{"formula": "amorphous InGaZnO4", "case": "In atom (with a share of the trapped electrons; neighbours O at 2.07, 2.22 and 2.28 Å; nearest metal Zn at 3.05 Å; 2.08 Å from the defect) at an O vacancy holding one H (charge -1; as H on metal; the missing O was bonded to 3 In and 1 Zn; nearest metals In at 2.1 Å, In at 2.1 Å, In at 2.4 Å, Zn at 2.4 Å and Zn at 3.0 Å)", "xc": "HSE06 ΔSCF on r²SCAN geometries", "remark": "not checked against measurements; a learned potential made the glass; it may ionize in a larger cell; metals trap two of the electrons, and in HSE06 such forms are almost never as stable as charge +1; without the cell's charged background, about 0.2 eV higher per unit of positive charge", "core-level In 3d binding-energy shift (relative to its element's mean in the defect-free film) [eV]": -1.25}
{"formula": "amorphous mixed oxide of indium, gallium and zinc in the atomic proportions 3:2:1", "case": "O atom (bonded to 1 In, 1 Ga and 1 Zn; 3.23 Å from the defect) at interstitial H (charge -1; as a hydroxyl; nearest metals Ga at 2.3 Å, Ga at 2.6 Å, Zn at 2.6 Å, Ga at 2.7 Å and In at 2.9 Å)", "xc": "r2SCAN", "remark": "not checked against measurements; a learned potential made the glass; it may ionize in a larger cell; metals trap two of the electrons, and in HSE06 such forms are almost never as stable as charge +1; without the cell's charged background, about 0.2 eV higher per unit of positive charge; with the core hole its sign may differ", "initial-state O 1s binding-energy shift (relative to its element's mean in the defect-free film) [eV]": -0.24, "initial-state O 1s binding-energy shift (relative to the same atom without the defect) [eV]": 0.03}
{"formula": "cubic PtAl2", "sg": "Fm-3m, #225", "case": "free-standing 1.25 nm thick (110) film, at 300 K, for charge transport in the [001] direction in a slab of 6 atomic planes", "xc": "PBEsol + non-self-consistent spin-orbit coupling on rescaled r²SCAN geometries", "remark": "not checked against measurements", "ballistic conductance per width [G₀/nm]": 10.7, "ballistic conductance per cross-sectional area [×10¹⁵ S/m²]": 0.661, "ratio to the bulk's ballistic conductance per area": 0.761, "ratio to the bulk's conductivity (at the same constant relaxation time)": 0.481}
{"formula": "a-InZnO (In:Zn = 1:2)", "case": "Zn atom (neighbours O at 1.92, 1.93 and 1.95 Å; H at 1.68 Å; nearest metal In at 2.99 Å; 1.68 Å from the defect) at an O vacancy holding two H (charge 0; as two H on metals; the missing O was bonded to 2 In and 1 Zn; nearest metals Zn at 1.8 Å, In at 1.9 Å, In at 2.4 Å, In at 3.1 Å and Zn at 3.6 Å)", "xc": "r2SCAN", "remark": "such values missed their lab check; a learned potential made the glass", "quadrupole coupling C_Q of ⁶⁷Zn [MHz]": 15.0, "field-gradient asymmetry η": 0.74}
{"formula": "inward diffusion of F at the Ni/Si-terminated NiSi(010) surface", "case": "axes b < a < c, the most weakly bound atom of an adsorbed layer of 5.2 F atoms/nm² (3 per cell), with the others left on the surface, from its most stable site on the surface to that up to 2.15 Å deep", "xc": "rev-vdW-DF2 + harmonic transition-state theory", "remark": "not checked against measurements; rough, as the saddle is mainly a motion of other atoms; the saddle leads to a state with a displaced host atom", "log10 of the rate constant in s⁻¹ (200 °C)": -28.5, "log10 of the rate constant in s⁻¹ (300 °C)": -21.4, "log10 of the rate constant in s⁻¹ (400 °C)": -16.3}
{"formula": "hexagonal AlN", "sg": "P6_3mc, #186", "case": "cleavage through a sheet of Sb on N sites in the (10-10) plane, wurtzite, 1.62 Sb atoms/nm² (1 per 4 primitive surface cells), charge-neutral supercell, cleaved across an interlayer spacing of 1.79 Å, both faces terminated by Al and N", "xc": "PBEsol on rescaled r²SCAN geometries", "remark": "not checked against measurements; may depend on the slab's thickness", "change in the relaxed work of separation per Sb atom (its segregation energy from the crystal to the new surface, negative if it embrittles) [eV]": -6.24, "relative change in the relaxed work of separation (from the pure crystal's) [%]": -34.3, "relaxed work of separation (both faces together) [J/m²]": 3.08}
{"formula": "α-cristobalite SiO2 (101) with silanol number αOH = 4.9 nm⁻² (single silanols)", "case": "N atom (in a molecule with no bond to the surface; bonded to H, N and C; accepting an H bond from O, donating an H bond to O) of intact adsorbed MeNHNH2, coverage = 0.61/nm2", "xc": "PBEsol ΔSCF on r²SCAN+rVV10 geometries", "remark": "not checked against measurements", "core-level N 1s binding-energy shift (relative to N bonded to H, N and C in gaseous MeNHNH2) [eV]": 0.55}
{"formula": "a-Al2SiO5", "case": "reaction Si-O + H2 → Si-H + H-O of one molecule with one Si-O bond, reaction at Si in 4-fold O coordination, cleaving a representative 1.64 Å bond to O that is linked to 1 Si and 2 Al at 128° and 132° to the cleaved bond", "xc": "r²SCAN+rVV10", "remark": "not checked against measurements; a learned potential made the glass; the search is unsure in glasses with a metal", "energy of the molecule beside the bond before it reacts (relative to the free gas and the empty glass) [eV]": 0.08}
{"formula": "(0001) face of 4H-SiC fully covered with OH, one on each surface Si atom", "case": "ordered monolayer of the silanetriol C12H25F3O3Si (O-H* + R-Si(OH)3 → O-Si(OH)2R* + H2O, R = 12,12,12-trifluorododecyl), coverage 4.07 molecules nm⁻², 1 per surface cell", "xc": "optB88-vdW on rev-vdW-DF2 geometries", "remark": "not checked against measurements; on the hexagonally stacked one of this polytype's two terraces; the silanes aren't cross-linked", "reaction energy per molecule (from the uncoated surface and the gas, negative if favourable) [eV]": -1.88}
{"formula": "cubic Mo", "sg": "Im-3m, #229", "case": "cleavage through a sheet of interstitial F in the (100) plane, 2.52 F atoms/nm² (1 per 4 primitive surface cells), charge-neutral supercell, cleaved between atomic layers 1.58 Å apart", "xc": "r2SCAN", "remark": "not checked against measurements; r2SCAN probably overstates the clean faces' magnetism", "change in the rigid work of separation per F atom (from the pure crystal's) [eV]": -5.55, "peak traction (in rigid separation) [GPa]": 30.7, "relative change in the peak traction (from the pure crystal's) [%]": -28.4}
{"formula": "a-GaZnO (Ga:Zn = 5:1)", "case": "O atom (neighbours Ga at 1.85 Å (which has 5 O), Ga at 1.90 Å (3 O), Zn at 1.97 Å (5 O); 3.24 Å from the defect) at an O vacancy (charge 0; the missing O was bonded to 3 Ga; nearest metals Ga at 1.5 Å, Ga at 1.7 Å, Ga at 2.9 Å, Ga at 3.0 Å and Zn at 3.5 Å), 1 eV broadening, energies calibrated against the measured ZnO peak", "xc": "LAK with a full core hole on r²SCAN geometries", "remark": "such values missed their lab check; a learned potential made the glass", "onset of the O K-edge absorption (where the cross-section reaches 0.25 Mb) [eV]": 532.28, "centroid of the O K-edge absorption (over 528 to 548 eV) [eV]": 538.82, "peak energy of the O K-edge absorption (1st of 3 peaks) [eV]": 534.5, "peak energy of the O K-edge absorption (2nd of 3 peaks) [eV]": 538.7, "peak energy of the O K-edge absorption (3rd of 3 peaks) [eV]": 546.8}
{"formula": "InP", "case": "Mg–P complex (MgIn–PIn), charge 0, spin 1/2, about C1 symmetry, nucleus: In with 4 P at 2.54 to 2.61 Å, 6.46 Å from the atom with the most spin", "xc": "PBEsol on HSE06 geometries", "net spin on the atom (in its Voronoi cell) [electrons]": 0.021}
{"formula": "amorphous mixed oxide of indium, gallium and zinc in the atomic proportions 2:1:3", "case": "O atom (bonded to 2 In and 2 Zn; 3.32 Å from the defect) at an O vacancy (charge +2; the missing O was bonded to 2 In and 1 Zn; nearest metals Zn at 2.1 Å, In at 2.4 Å, In at 2.8 Å, Zn at 3.1 Å and Zn at 3.1 Å)", "xc": "LAK on r²SCAN geometries", "remark": "such values missed their lab check; a learned potential made the glass; includes a lasting rearrangement of the glass", "quadrupole coupling C_Q of ¹⁷O [MHz]": 2.01}
{"formula": "OSG network (SiCOH) of composition Si22C22O33H66 with as many CH3 groups as silicon atoms", "case": "reaction Si-O + CH3OH → Si-OCH3 + H-O of one molecule with one Si-O bond, for one representative 1.62 Å Si–O bond, attacked Si coordinated by 3 O and 1 C, leaving O by 2 Si, Si–O–Si angle 132°", "xc": "r²SCAN+rVV10", "remark": "barely checked against measurements; the glass is a bond-switching model; probably about 0.2 eV too low, to judge by coupled cluster on molecules", "transition-state energy (relative to the free gas and the empty glass) [eV]": 1.47, "activation barrier (from the molecule's lowest state beside the bond) [eV]": 2.03}
{"formula": "Si on C's site near the interface of nitrided SiO2 on the polar faces of 4H-SiC", "case": "3.1 Å into the 4H-SiC from interface 2, the C face, (000-1), of 4H-SiC against nitrided SiO2, at a site bonded to 4 Si", "xc": "HSE06", "remark": "one site in one model; a metastable level; this method missed its lab check", "transition level above valence band of amorphous SiO2 (-1/-2) [eV]": 4.74, "transition level below conduction band of amorphous SiO2 (-1/-2) [eV]": 2.73}
{"formula": "single Sb-for-Ti substitution in the top atomic plane of the Si/Ti-terminated C54-TiSi2(131) slab", "case": "shortest axis a, longest axis c", "xc": "BEEF-vdW on rescaled rev-vdW-DF2 geometries", "remark": "the same calculation in rev-vdW-DF2 missed its lab check on pure metals; metastable, as the impurity lies lower away from the site", "substitution energy (Sb taken from gaseous SbH3 minus 3/2 H2, Ti returned to solid Ti) [eV]": -0.03, "segregation energy (from the like site 4.6 Å deep, negative if this site is favored) [eV]": -3.39}
{"formula": "CH3 on the Si-terminated (10-12) surface of NbSi2 precovered with 9.1 Cl/nm²", "case": "surface cell area 1.53 nm²", "xc": "rev-vdW-DF2", "remark": "this method missed its lab check on clean surfaces; the surface itself rearranges; the layer rearranges into a higher form than its reference, and a lower one may exist; the layer has a lower arrangement that the search missed; the search may have missed a lower arrangement of the layer; may include a further rebuilding of the surface", "adsorption energy (negative if bound) [eV]": -2.11, "change in adsorption energy from the clean surface (positive if weaker) [eV]": 0.44}
{"formula": "Ag(111) surface carrying 4.6 adsorbed oxygen atoms per nm², with no termination before adsorption", "case": "0.86 nm² surface cell", "xc": "rev-vdW-DF2//r²SCAN+rVV10", "remark": "a rebuilt layer, which a real surface needn't reach; r2SCAN+rVV10 missed its lab check on level shifts", "work function [eV]": 5.80, "change in work function from the unmodified surface [eV]": 1.06}
{"formula": "zinc-blende ZnS", "case": "S monovacancy (VS), M_tot = 1 μ_B at q = +1, M_tot = 0 μ_B at q = 0", "xc": "HISS", "remark": "one charge is never the lowest (negative U); one vibration describes it poorly; such values missed their lab check", "Huang Rhys factor (charge +1, from the geometry of charge 0)": 140, "effective phonon energy (charge +1, along the +1/0 configuration coordinate) [meV]": 10, "Huang Rhys factor (charge 0, from the geometry of charge +1)": 89, "effective phonon energy (charge 0, along the +1/0 configuration coordinate) [meV]": 14, "emission width at 0 K (electron capture at charge +1) [eV]": 0.25}
{"formula": "TiO2:Ga,P (rutile, 1 Ga_Ti + 1 P_Ti in 16 f.u.)", "case": "lowest-energy configuration found, relaxed to zero stress, space group P1, parent rutile axes with a ≤ b", "xc": "LDA", "remark": "not checked against measurements; the rutile cell can't hold a distortion that may lower it", "lattice constant a [Å]": 4.571, "lattice constant b [Å]": 4.579, "lattice constant c [Å]": 2.911, "volume per formula unit [Å³]": 30.45, "largest deviation of a cell angle from 90° [degrees]": 0.8}
{"formula": "interstitial Ga near the interface of amorphous SiO2 on amorphous InGaZnO4 (model 2)", "case": "0.9 Å into the amorphous InGaZnO4 from interface 2, bonded to 5 O at charge +3, bonded to 3 O + 1 Si at charge +1, Fermi level at the VBM of amorphous InGaZnO4, against α-Ga", "xc": "HISS", "remark": "one site in one model; includes a wider rearrangement of the stack; a hybrid's energy for a metal is a doubtful reference; not checked against measurements", "formation energy (charge +1) [eV]": -2.46}
{"formula": "aqueous cleavage of the Si-H bond in SiH2(NH2)-H (cluster model of H-rich nitride or polysilazane) by OH⁻", "case": "3 additional explicit water molecules, 1 M etchant, associative mechanism", "xc": "r²SCAN-D4/SMD//B3LYP-D4", "remark": "this method missed its lab check; the change with temperature is unreliable", "log10 of the Eyring rate per bond in s⁻¹ (80 °C, 1 mol/L of etchant)": 5.4}
{"formula": "amorphous mixed oxide of indium, gallium and zinc in the atomic proportions 2:3:1", "case": "O atom (bonded to 1 In, 2 Ga and 1 Zn at 1.91 to 2.34 Å), defect-free quenched configuration #8", "xc": "HSE06 on r²SCAN geometries", "remark": "such values missed their lab check; a learned potential made the glass; the sign means little, as η is near 1", "quadrupole coupling C_Q of ¹⁷O [MHz]": -1.99}
{"formula": "amorphous mixed oxide of indium, gallium and zinc in the atomic proportions 4:1:1", "case": "In atom (bonded to 6 O; 3.95 Å from the defect) at an O vacancy (charge +2; the missing O was bonded to 2 In and 1 Ga; nearest metals In at 2.5 Å, Ga at 2.6 Å, In at 2.6 Å, In at 3.2 Å and In at 3.5 Å)", "xc": "r2SCAN", "remark": "such values missed their lab check, which had only other elements; a learned potential made the glass", "quadrupole coupling C_Q of ¹¹⁵In [MHz]": 271, "field-gradient asymmetry η": 0.41}
{"formula": "rs-AlN with 25 cation% Be and 25 cation% Si", "case": "stress-free, Al24Be12Si12N48 SQS supercell, one configuration", "xc": "r²SCAN+rVV10", "remark": "the same calculation in HSE06 missed its lab check", "calculated band gap (counting any defect levels) [eV]": 4.3}
{"formula": "GaAl3P4", "sg": "P-43m", "case": "Pd on Ga's site, an ordered alloy", "xc": "r2SCAN", "remark": "this charge state isn't settled", "Bader charge of the Pd atom (defect charge +1) [e]": 0.02, "Bader charge of the Pd atom (defect charge 0) [e]": 0.05, "Bader charge of the Pd atom (defect charge -1) [e]": -0.01}
{"formula": "clean Ge(001)-2×1", "case": "band of the antisymmetric Ge-H stretch of GeH3 bonded to Ge (2 modes per cell) at the reacting site after the step GeH4(g) → GeH3* + H* (at the two atoms of one dimer (bare Ge and bare Ge)), 2.6 nm² cell", "xc": "r²SCAN+rVV10", "remark": "not checked against measurements; the product may have lower forms", "infrared intensity (per cell, field normal to the surface) [km/mol]": 16}
{"formula": "a-GaZnO (Ga:Zn = 1:2)", "case": "Zn atom (bonded to 4 O; 2.37 Å from the defect) at interstitial H (charge +1; as a hydroxyl; nearest metals Zn at 2.4 Å, Ga at 2.4 Å, Zn at 2.5 Å, Zn at 2.7 Å and Ga at 2.9 Å)", "xc": "r2SCAN", "remark": "not checked against measurements; a learned potential made the glass; without the cell's charged background, about 0.2 eV higher per unit of positive charge; with the core hole its sign may differ", "initial-state Zn 1s binding-energy shift (relative to its element's mean in the defect-free film) [eV]": -0.29, "initial-state Zn 1s binding-energy shift (relative to the same atom without the defect) [eV]": 0.07}
{"formula": "adsorbate-free Cu(111)", "case": "In atom (bonded to 3 Cl, and to 3 Cu of the surface) of intact adsorbed InCl3, coverage = 1.14/nm2", "xc": "PBEsol ΔSCF on r²SCAN+rVV10 geometries", "remark": "its lab check passed, but had no case like this; its calibration, in a metal, may not carry over; at best metastable, as a reacted form is lower", "core-level In 3d5/2 binding energy (from the Fermi level, calibrated to one measured line) [eV]": 444.22}
{"formula": "orthorhombic ZrSi2", "sg": "Cmcm, #63", "case": "Mn-for-Si substitution (MnSi), energetically preferred site among the inequivalent ones", "xc": "r2SCAN", "Bader charge of Mn [e]": 0.31, "magnetic moment of Mn [μB]": 3.83, "relaxation volume [Å³]": 2.6, "shortest Mn-Si distance [Å]": 2.58, "shortest Mn-Zr distance [Å]": 2.90}
{"formula": "(-111)-oriented monoclinic HfO2 after surface hydroxylation (2.3 × 10¹⁴ terminal and 2.3 × 10¹⁴ bridging OH groups/cm²)", "case": "N atom (in C8H24N4Ta; bonded to 2 C and Ta, and to Hf of the surface) of the adsorbed product of the step O-H* + Ta(NMe2)5 → O-Ta(NMe2)4* + HNMe2, coverage = 0.76/nm2", "xc": "PBEsol ΔSCF on r²SCAN+rVV10 geometries", "remark": "its lab check passed, but had no case like this; the product may have lower forms", "core-level N 1s binding energy (from the vacuum level of the adsorbate-free surface, calibrated to one measured line) [eV]": 402.93}
{"formula": "a-InGaO (In:Ga = 1:5)", "case": "O atom (bonded to 3 Ga; 2.46 Å from the defect) at an O vacancy holding two H (charge 0; as two H on metals; the missing O was bonded to 3 Ga; nearest metals Ga at 2.0 Å, Ga at 2.1 Å, Ga at 2.5 Å, Ga at 3.4 Å and In at 3.5 Å)", "xc": "HSE06 on r²SCAN geometries", "remark": "such values missed their lab check; a learned potential made the glass", "quadrupole coupling C_Q of ¹⁷O [MHz]": 5.23}